Computed values

According to DFT-r2SCAN, Mg2CdZnTe4 (P-4m2) (at 1.5 GPa) has a change in volume of -3.356 %. According to revTPSS, MgHf2Sn (P4/mmm) has a density of states within about 0.2 eV of the Fermi level of 0.781 states/eV per atom and a mean Fermi velocity of 4.343 10⁵ m/s.